DFT results

- isolated slab with 8 metal-atom layers built from bulk P21/c HfO2 in the (-101) orientation, 1 O removed per 35 Å² of each surface, with 2 F added in place of each: one-shot HSE06 on r2SCAN+rVV10 orbitals and geometries (remark: not checked against measurements) E_surf (mean of both faces, relative to the crystal and free HF and H2O at 0 K) 0.19 J m⁻², ΔE vs. bulk m-phase (P21/c) and free HF and H2O at 0 K 52.5 meV per cation, surface reaction energy for HF on the bare film, per O swapped for 2 F with H2O eliminated (negative if downhill) -2.768 eV, change in ionization potential relative to the bare film (from the bulk VBM, averaged over both surfaces) 1.68 eV
- isolated slab with 5 metal-atom layers built from bulk P21/c Hf0.5Zr0.5O2 in the (111) orientation, Hf/Zr in alternate layers, double-sided adsorption, 1 NH3 per side, cell area 49 Å²: one-shot HSE06 on r2SCAN+rVV10 orbitals and geometries (remark: not checked against measurements) E_surf (mean of both faces, relative to the crystal and free NH3 at 0 K) 0.87 J m⁻², ΔE vs. bulk m-phase (P21/c) and free NH3 at 0 K 266.2 meV per cation, adsorption energy per NH3 relative to the bare film (negative if favorable) -1.294 eV
- isolated slab with 8 metal-atom layers built from bulk P21/c ZrO2 in the (-101) orientation, with 1 adsorbed H2O per face in a 35 Å² surface unit cell: PBEsol on r2SCAN+rVV10 geometries (remark: the same calculation in r2SCAN+rVV10 missed its lab check) E_surf (mean of both faces, relative to the crystal and free H2O at 0 K) 0.64 J m⁻², adsorption energy per H2O relative to the bare film (negative if favorable) -1.547 eV